Calculated properties

| formula | functional | remark | result |
|---|---|---|---|
| P-6m2 WC(10-10) on Fm-3m TiN(100) | r2SCAN+rVV10 | - | work per unit area to separate the interface into two free surfaces 2.28 J m⁻²; minimum interfacial distance 2.14 Å; work function difference (WC minus TiN) 2.78 eV |
| SrZn2As2(10-11) (P-3m1) with an Au(111) (Fm-3m) overlayer | r2SCAN+rVV10 | this method failed a lab check: work of separation | work per unit area to separate the interface into two free surfaces 1.21 J m⁻² |